With PET-OMAD-S (machine-learned potential), we obtain for Sr substituting for Y in rock salt YSb (1 in 16) an energy of substitution of 0.78 eV.

Measurements on Sc2Al (P63/mmc) find a = 4.888, c = 6.166 Å (Ni2In type, powder, X-ray diffraction). Calculations on Sc2Al (space group P63/mmc) with GGA-PBE yield a lattice parameter a of 4.900 angstrom and a lattice constant c of 6.160 angstrom.

With GGA-PBEsol, we obtain for a neutral F-site vacancy in CdPtF6 (space group R-3) (32-atom cell) a total spin moment m_s of the cell of 1 Bohr magnetons and a maximum site-projected spin moment of 0.422 Bohr magnetons.

With Stillinger-Weber (force field), we obtain for CdZnS2 (space group R3m) a mean atomic volume of 22.2 Å3/atom.

Calculations on Li4As3PSe8 (space group Cm) with revPBE (remark: doubtful: it includes the strain energy of another functional's geometry) yield a mixing energy relative to LiAsSe2 and LiPSe2 in the C2/m structure of 1.187 meV/atom.

With GGA-PBE, we obtain for Nb6AlSiC4 (space group P-6m2) an electronic density of states near the Fermi level (within about 0.4 eV) of 0.370 states/eV per atom.

With GGA-PBE, we obtain for the (010) face of Ga2AsN (space group Cm) (10.7 Å film) an electron affinity χ of 3.91 eV.

Calculations on the (100) face of WMoSi4 (space group C2/m) (11.7 Å film) with GGA-PBEsol yield an E_surf of 2.74 J m-2.

Calculations on the (11-20) face of layered LiMoO2 (space group R-3m) (6.9 Å film) with GGA-PBEsol (remark: doubtful) yield an electronic density of states near the Fermi level (within about 0.2 eV) of 0.169 states/eV per atom.

With GGA-PBEsol, we obtain for Cu2InAlO4 (space group C2/m) (under -0.5% of biaxial strain in the (001) plane (on the ordered crystal's own axes)) a lattice parameter a of 11.44 angstrom, a unit cell dimension b of 3.038 angstrom and a lattice constant c of 5.439 angstrom.

Calculations on Al substituting for Ge (site 2 of 2) in Zr3Ge3N8 (space group C2) (1 in 6) with GGA-PBEsol yield an energy of substitution of -1.10 eV.

With GGA-PBEsol, we obtain for GeHfSiO6 (space group P1) (remark: doubtful: the cell and its end members may not have kept one structure) a mixing energy relative to GeSi2O6 and GeHf2O6 in the C2 structure of 16.01 meV/atom.